Task: estimate the r2SCAN and r2SCAN+rVV10 result for Au2BaSe4Si (space group I222).
Answer: n (E ∥ a) 2.772, index of refraction for b-polarized light 2.583 and n (E ∥ c) 2.476

Q: What does r2SCAN give for SrTi2O5 (space group C2)?
A: The RI for light linearly polarised in the direction θ = 7° (from z), φ = 180° (from x) is 2.134, the RI for light linearly polarised in the direction θ = 83° (from z), φ = 0° (from x) is 2.181 and the index of refraction for b-polarized light is 2.245.

Q: What does r2SCAN give for AlCuGeS4 (space group I-4)?
A: The ordinary refractive index is 2.587 and the n (E ∥ c) is 2.491.

Task: estimate the r2SCAN result for ordered Sc0.125Ga0.875N (space group Cm).
Answer: RI for light linearly polarised in the direction θ = 0° (from z), φ = 180° (from x) 2.359, index of refraction for b-polarized light 2.361 and n (E ∥ a) 2.385

Q: What does r2SCAN and r2SCAN+rVV10 give for AsTeSe2 (space group P1)?
A: The RI for light linearly polarised in the direction θ = 82° (from z), φ = −14° (from x) is 2.556, the RI for light linearly polarised in the direction θ = 53° (from z), φ = −110° (from x) is 2.838 and the RI for light linearly polarised in the direction θ = 38° (from z), φ = 87° (from x) is 3.123.

Task: estimate the r2SCAN result for Nb2O5 (space group P212121).
Answer: n (E ∥ a) 2.163, index of refraction for b-polarized light 2.051 and n (E ∥ c) 2.182
Experiment gives Nb2O5 (B, C2/c) a refractive index of 2.64 (at 632.8 nm).

Q: What does r2SCAN give for Ag2CdS4Si (space group I-42m)?
A: The ordinary refractive index is 2.410 and the n (E ∥ c) is 2.444.

Task: estimate the r2SCAN result for ordered In0.25Al0.75N (space group Cm).
Answer: index of refraction for b-polarized light 2.165, RI for light linearly polarised in the direction θ = 42° (from z), φ = 180° (from x) 2.184 and RI for light linearly polarised in the direction θ = 48° (from z), φ = 0° (from x) 2.232

Q: What does r2SCAN give for Cu3S2Te2V (space group Cmm2)?
A: The n (E ∥ a) is 3.137, the index of refraction for b-polarized light is 2.882 and the n (E ∥ c) is 2.835.

Q: What does r2SCAN give for CH3NH3AsO2·H2O (space group P21)?
A: The RI for light linearly polarised in the direction θ = 63° (from z), φ = 0° (from x) is 1.555, the RI for light linearly polarised in the direction θ = 27° (from z), φ = 180° (from x) is 1.602 and the index of refraction for b-polarized light is 1.662.

Task: estimate the r2SCAN result for O11Pb9Ti (space group P4).
Answer: ordinary refractive index 2.552 and n (E ∥ c) 2.338

Q: What does r2SCAN give for W3MoS8 (space group P-6m2)?
A: The ordinary refractive index is 3.682 and the n (E ∥ c) is 2.349.

Q: What does r2SCAN give for Ag2In2S6Si (space group Cc)?
A: The index of refraction for b-polarized light is 2.374, the RI for light linearly polarised in the direction θ = 63° (from z), φ = 0° (from x) is 2.431 and the RI for light linearly polarised in the direction θ = 27° (from z), φ = 180° (from x) is 2.448.

Q: What does r2SCAN give for Ga5O14Y3Zr (space group P321)?
A: The ordinary refractive index is 1.930 and the n (E ∥ c) is 1.990.

Task: estimate the r2SCAN result for CdIn2Se4 (space group P-42m).
Answer: ordinary refractive index 2.595 and n (E ∥ c) 2.569

Task: estimate the r2SCAN and r2SCAN+rVV10 result for GaPSSe3 (space group P1).
Answer: RI for light linearly polarised in the direction θ = 71° (from z), φ = −100° (from x) 2.474, RI for light linearly polarised in the direction θ = 83° (from z), φ = −7° (from x) 2.514 and RI for light linearly polarised in the direction θ = 20° (from z), φ = 104° (from x) 2.571